Computed values

We ran MACE-MPA-0+D3(BJ) (machine-learned potential) on the (010) surface of ScGa2Al3N6 in C2/m (8.9 Å film) and found that its surface energy per unit area is 2.7 J m⁻². We ran PBEsol on a (010) slab of ordered PtGe0.5Si0.5 in Pmc21 (6.0 Å thick film) and found that its surface energy per unit area is 1.9 J m⁻². When a (0001) slab of scandium sesquioxide in R-3c (9.4 Å thick film) is calculated with PBEsol, the surface energy per unit area is 1.3 J m⁻². When a (11-20) slab of Tl3Cl2I in P-6m2 (9.2 Å thick film) is calculated with PBE, the surface energy per unit area is 0.1 J m⁻².